Formula, Symmetry, System, Functional, Remark, Result
ordered Ga0.875Al0.125P, "F-43m, cubic", -, HSE06 hybrid DFT, -, enthalpy of formation -0.55 eV/atom
orthorhombic indium orthovanadate, -, -, evGW0, -, theoretical E_gap 5.82 eV
Zn2TeS, Cm, (40-1) surface, r2SCAN meta-GGA, may be polar, surface energy 0.45 J m⁻²
ZrNi5B2, Immm, -, r2SCAN meta-GGA, -, enthalpy of formation -0.46 eV/atom
ordered Mg0.8Zn0.2O, "C2/m, monoclinic", -, r2SCAN meta-GGA, -, volume per atom 9.3 Å3/atom
Y12Cu5Sb, "Immm, orthorhombic", -, r2SCAN meta-GGA, -, theoretical density 5.35 g/cm3; decomposition energy (negative if stable) 32 meV per atom; cohesive energy of the solid 4.24 eV/atom; density of states at the Fermi level 0.80 per eV per atom
Nd4As3S, I4/mmm, -, r²SCAN+rVV10, -, modulus of rigidity (G) 54 GPa; E 133 GPa
PbHg2I6, "C2/c, monoclinic", "neutral iodine vacancy (V_I), in the iodine-rich limit", r²SCAN+rVV10, -, energy of formation 1.72 eV